Calculated properties

## alpha-aluminum(III) oxide, gold at an interstitial site (Auᵢ), charge 0, spin 1/2, about C1 symmetry, nucleus: O with 3 Al at 1.82 to 1.99 Å and 1 Au at 2.13 Å, 2.13 Å from the atom with the most spin
HSE results
remark: this charge is never the stable one
principal ¹⁷O hyperfine value (smallest in size): -87.1 MHz
principal ¹⁷O hyperfine value (middle in size): -87.3 MHz
principal ¹⁷O hyperfine value (largest in size): -156 MHz
core-polarization part of the isotropic ¹⁷O hyperfine coupling: 17.8 MHz

## RuO₂/o-Hf₀.₅Zr₀.₅O₂/RuO₂ stack in short circuit ((001)-oriented Pca2_1 film, O-terminated (100) electrodes), 8 cation planes thick, ordered alloy, rutile RuO2 strained to fit the film, abrupt single-domain model, polarization counted from cubic fluorite, with 1/2 O removed for each outermost cation at its top interface, polarized away from the top interface
TASK on r²SCAN+rVV10 geometries results
remark: not checked against measurements; sensitive to spin; sensitive to spin in the reference capacitor; the reference film became distorted at an interface
shift of the top interface's electron barrier from the stoichiometric interface's: -1.74 eV

## alpha-quartz silicon(IV) oxide, vacancy-vacancy pair (VO–VO), μ_tot(q = +3) = 1 μB, μ_tot(q = +2) = 0 μB, q = +2 in a metastable atomic configuration
HSE results
remark: one charge is never the lowest (negative U); an unsure charge correction; one vibration describes it poorly; such barriers missed their lab check, and real ones can be far lower
Marcus capture barrier (electron capture at charge +3): 1.43 eV
classical capture barrier from the configuration-coordinate curves (hole capture at charge +2): 0.00 eV
Marcus capture barrier (hole capture at charge +2): 0.02 eV

## protonolysis reaction SiH₂I₂(g) + HN(CH₃)₂(g) → SiH₂IN(CH₃)₂(g) + HI(g)
ωB97M-V//ωB97X-D3(BJ) results
reaction enthalpy at 298 K: 1.8 kJ/mol
Gibbs energy of reaction at 100 °C and 1 bar: 9.3 kJ/mol
Gibbs energy of reaction at 200 °C and 1 bar: 11.4 kJ/mol
Gibbs energy of reaction at 300 °C and 1 bar: 13.5 kJ/mol
Gibbs energy of reaction at 400 °C and 1 bar: 15.5 kJ/mol

## TS-2 of aqueous HF₂⁻ attack, with NH₄⁺, cleaving the Sn–O bond in Sn(OH)₃-OSn(OH)₃, a SnO₂ cluster model, 3 further explicit waters, etchant at 1 mol/L, its parts already together, a path on which the metal first binds the new group; at this point: Sn-F forms
B3LYP-D4/C-PCM results
Sn-O distance (bond to the leaving group): 2.061 Å
magnitude of the imaginary frequency: 90 cm-1
Sn-F distance (forming bond): 3.033 Å
angle between the forming bond and the bond to the leaving group: 76 degrees

## dissociation of adsorbed TaBr₅ into adsorbed TaBr₄ and Br on the H-covered, Al-terminated Al₃Ta(110) surface (17.2 H nm⁻²), lateral cell area: 1.4 nm²
rev-vdW-DF2 results
remark: the saddle has no imaginary mode on a rigid slab; the surface itself rearranges; the layer rearranges into a higher form than its reference, and a lower one may exist; the search may have missed a lower arrangement of the layer; may include a further rebuilding of the surface; the saddle is mainly another motion than the bond's breaking
Ta-Br distance in the transition state (breaking bond): 2.83 Å
net Bader charge on the adsorbate in the transition state: -0.38 e
zero-point correction to the forward barrier: 0.00 eV

## gaseous ScO(OH), name: hydroxooxoscandium
binary-encounter-Bethe (BEB) theory on Hartree-Fock orbitals with an ωB97M-V threshold results
remark: not checked against measurements
total electron-impact ionization cross section at 10 eV: 0.0428 Å²
total electron-impact ionization cross section at 12 eV: 0.471 Å²
total electron-impact ionization cross section at 15 eV: 1.50 Å²

## product complex of the gas-phase ligand exchange CoCl2 + Al(N(CH3)2)3 → Co(N(CH3)2)Cl + Al(N(CH3)2)2Cl, quartet PES
ωB97X-D3(BJ) results
Al-Cl distance (bond that the reaction forms): 2.13 Å
Al-Cl Mayer bond order (bond that the reaction forms): 1.16

## amorphous In-Ga-O with In:Ga = 2:1, In atom (bonded to 5 O; to 6 O without the defect; 3.35 Å from the defect) at interstitial H (charge +1; as a hydroxyl; nearest metals In at 2.6 Å, In at 2.6 Å, In at 2.8 Å, Ga at 2.8 Å and Ga at 3.0 Å)
r²SCAN results
remark: not checked against measurements; a learned potential made the glass; without the cell's charged background, about 0.2 eV higher per unit of positive charge; with the core hole its sign may differ
initial-state In 1s binding-energy shift (relative to its element's mean in the defect-free film): 0.13 eV
initial-state In 1s binding-energy shift (relative to the same atom without the defect): 0.35 eV

## dissociation of adsorbed SiH₃CH₃ into adsorbed SiH₂CH₃ and H on the Co-covered, Si-terminated CoSi₂(111) surface (5.4 Co nm⁻²), lateral cell area: 1.12 nm²
harmonic transition-state theory on optB88-vdW//rev-vdW-DF2 results
remark: the same calculation in rev-vdW-DF2 missed its lab check on clean surfaces' barriers; an adsorbed state may be short-lived; it may split as it lands; the saddle has no imaginary mode on a rigid slab
log10 of the forward rate constant in s⁻¹ (200 °C): 12.5
log10 of the forward rate constant in s⁻¹ (300 °C): 12.5
log10 of the forward rate constant in s⁻¹ (400 °C): 12.6

## aminated monoclinic HfO2(001), with 3.8 bridging NH2 and 3.8 bridging OH per nm², then modified (added HF: 0.9 per nm²), recoil ejection of Hf(NH3) from the surface, Hf(NH₃) kicked collectively along the outward normal, 5 Hf–O + 1 Hf–F bonds to the surface, Hf depth 2.72 Å below the top atom, cell area 1.06 nm², 0 K
r²SCAN results
remark: not checked against measurements
frozen-atom removal energy (to take neutral Hf(NH3) far away with every atom frozen): 24.87 eV

## 4H-polytype SiC(0001̄) with one H atom bonded to each outermost C, etch step (*Si)2CH2 → the surface without it + CH2(g) (CH2 leaving; once the site has reacted with 1 H2), A = 0.98 nm² per surface cell
HSE06-D3(BJ)//r²SCAN+rVV10 results
remark: r2SCAN+rVV10 missed its lab check on barriers; a spin crossing wasn't calculated; no saddle was found; on the hexagonally stacked one of this polytype's two terraces
activation barrier: 4.83 eV

## Al(CH3)3 adsorbed on Al-terminated Al3Ti(110) precovered with 17.1 Al per nm², 1.4 nm² cell
rev-vdW-DF2 results
remark: this method missed its lab check on clean surfaces
adsorption energy (negative if bound): -0.70 eV

## Zr(NEtMe)4 adsorbed on bare β-Si3N4(0001), coverage 0.67 × 10¹⁴ cm⁻², molecular state
r²SCAN+rVV10 results
remark: partly dissociated, with a bond stretched by over 18%; the surface is metastable, as it has a lower form
deformation energy of the surface: 3.19 eV
deformation energy of the adsorbate: 5.51 eV
interaction energy of the deformed adsorbate and surface: -17.01 eV
nonlocal dispersion term of the adsorption energy: -1.34 eV

## pristine Mo(110) slab, band of the Mo-F stretch of F bonded to Mo and W (mixed with the W-F stretch of F bonded to Mo and W; 2 modes per cell) at the reacting site after the step WF4* → WF3* + F* (earlier: WF6 dissociates at its bond to F, then the fragment gives F to the face), A_cell = 1.1 nm²
r²SCAN+rVV10 results
remark: such values missed their lab check in r2SCAN+rVV10; the product may have lower forms
harmonic wavenumber of the band's lowest mode: 351 cm-1
harmonic wavenumber of the band's highest mode: 363 cm-1

## reaction Ru(C6H6)(chd)* → Ru(cyclo[CH2CHCHCHCHCH])(C6H6)* + H* on Ru(0001) precovered with 7.5 CO per nm², 1.59 nm² cell, chd: 1,3-cyclohexadiene
harmonic transition-state theory on rev-vdW-DF2 results
remark: this method missed its lab check on clean surfaces' barriers; may be too fast, as any rise to the separated fragments isn't counted
log10 of the forward rate constant in s⁻¹ (200 °C): 3.6
log10 of the forward rate constant in s⁻¹ (300 °C): 5.3
log10 of the forward rate constant in s⁻¹ (400 °C): 6.5

## pentatitanium trisilicide (Ti₅Si₃) (P6₃/mcm, no. 193), iridium interstitial migration
optB86b-vdW on r²SCAN geometries results
remark: not checked against measurements; a structure wasn't relaxed in its final electronic state
migration barrier (along [001]): 0.38 eV
migration barrier (in all three dimensions): 2.58 eV
solution energy at the highest saddle (against bulk Ir): 0.85 eV

## W2N (I41/amd), free-standing 0.59 nm diameter [001] nanowire, 18 atoms per repeat, as W12N6, 300 K, current along the wire
PBEsol + non-self-consistent spin-orbit coupling on rescaled r²SCAN geometries results
remark: not checked against measurements; functionals differ widely on its moments
ballistic conductance: 1.05 G₀
ballistic conductance per cross-sectional area: 0.298 ×10¹⁵ S/m²
ratio to the bulk's ballistic conductance per area: 0.421
ratio to the bulk's conductivity (at the same constant relaxation time): 0.115

## missing Al atom near the interface of an Al₂O₃ film on Al₀.₂₅Ga₀.₇₅N(0001), in Al₀.₂₅Ga₀.₇₅N, 6.0 Å from interface 1 (Al₀.₂₅Ga₀.₇₅N (0001), Ga face, against Al₂O₃), 4 N neighbours
HSE results
remark: one site in one model; this method missed its lab check
transition level above valence band of Al0.25Ga0.75N (0/-1): 1.57 eV
transition level below conduction band of Al0.25Ga0.75N (0/-1): 2.15 eV
transition level above valence band of amorphous Al2O3 (0/-1): 1.77 eV
transition level below conduction band of amorphous Al2O3 (0/-1): 3.67 eV
transition level above valence band of Al0.25Ga0.75N (-1/-2): 2.04 eV
transition level below conduction band of Al0.25Ga0.75N (-1/-2): 1.67 eV

## O vacancy near the nitrided SiO₂/Si(110) interface, at a depth of 3.4 Å in amorphous SiO₂ from interface 1, 2-fold coordinated by Si
HSE results
remark: one site in one model; one charge is only metastable; this method missed its lab check; includes rebonding
mass-weighted displacement ΔQ between the charge states (+2/0): 12.6 amu^½ Å

## clean Si(111)-2×2 with adatoms, band of the twist of SiH2 bonded to two Si (mixed with the rock of SiH3 bonded to Si; one mode per cell) at the reacting site after the step Si2H6(g) → Si2H5* + H* (at an adatom and the nearest rest atom (bare Si and bare Si)), 1.5 nm² cell
r²SCAN+rVV10 results
remark: not checked against measurements; the product may have lower forms
infrared intensity (per cell, field normal to the surface): 4.0 km/mol

## gas-phase dissociation PhNMe2 → C8H10N (SMILES [CH2]N(C)c1ccccc1) + H, parent molecule: N,N-dimethylaniline
CCSD(T)//ωB97X-D3(BJ) results
remark: not checked against measurements
bond dissociation energy at 0 K: 3.83 eV

## one more N atom on Al₃Sc(111) with Al/Sc termination and 12.1 N per nm² already adsorbed, lateral cell area: 1.16 nm²
rev-vdW-DF2 results
remark: this method missed its lab check on clean surfaces; the surface itself rearranges; the layer rearranges into a lower form than its reference; the layer has a lower arrangement that the search missed; may include a further rebuilding of the surface
formation energy (against NH3(g) and H2(g)): -1.61 eV
change in adsorption energy from the clean surface (positive if weaker): -1.25 eV

## elementary step cyclo[CCH₂CH₂CHCHCH₂CHCH]* → cyclo[CCH₂CH₂CHCCH₂CHCH]* + H* on the Rh(100) surface
optB88-vdW//rev-vdW-DF2 results
remark: the same calculation in rev-vdW-DF2 missed its lab check
activation barrier from the adsorbed reactant: 0.34 eV

## product complex of the gas-phase protolysis Nb(N(CH₃)₂)5 + HCl → Nb(N(CH₃)₂)4Cl + HN(CH₃)₂, in the singlet electronic state
ωB97M-V//ωB97X-D3(BJ) results
remark: not checked against measurements
enthalpy at 298 K relative to the separated reactants: -147.0 kJ/mol

## Ni-terminated δ-Ni₂Si(100) with subsurface interstitial O, cell axes with b < a < c, 1.9 O/nm², most stable site within the top 2.15 Å
rev-vdW-DF2 results
remark: a whole plane shifted sideways, so it may depend on the slab's size
largest displacement of a host atom: 0.84 Å
strain energy of the host lattice: 1.45 eV

## gas-phase dissociative electron attachment e⁻ + SeMe(OSiMe3) → SeMe⁻ + OSiMe3
CCSD(T)//ωB97X-D3(BJ) results
remark: not checked against measurements
thermochemical threshold energy at 0 K: 1.16 eV

## hafnium diboride (HfB₂) (P6/mmm, no. 191), iridium dopant on a hafnium site (IrHf)
optB86b-vdW on r²SCAN geometries results
remark: not checked against measurements; may not be converged with the cell's size
solution energy (against bulk Ir and bulk Hf): 5.51 eV

## bare InP(111)A-(2×2), reaction InCl(g) → InCl* (adsorption of a growth species), lateral cell area of 1.80 nm²
RPBE//r²SCAN+rVV10 results
remark: not checked against measurements
adsorption energy (negative if bound): -0.24 eV

## fluorinated monoclinic ZrO2(-111), with 18.0 F per nm², recoil ejection of ZrF from the surface, kick along the outward normal to the group ZrF as a whole, which has 3 Zr-O and 4 Zr-F bonds to the surface and whose Zr lies 1.80 Å below the highest atom, 1.33 nm² cell at 0 K
r²SCAN results
remark: not checked against measurements
frozen-atom removal energy (to take neutral ZrF far away with every atom frozen): 19.89 eV

## gaseous TeMe2, name: dimethyltellurium
binary-encounter-Bethe (BEB) theory on Hartree-Fock orbitals with an ωB97M-V threshold results
remark: this method missed its lab check
peak total electron-impact ionization cross section: 11.5 Å²

## rhenium (Re) (P6₃/mmc, no. 194), unsupported (101̄0) film with a thickness of 0.48 nm, made, atomic layers: 4, termination: Re (both surfaces), as-cut outer layer spacing: 0.80 Å
PBEsol + non-self-consistent spin-orbit coupling on rescaled r²SCAN geometries results
density of states at the Fermi level: 0.787 states/(eV atom)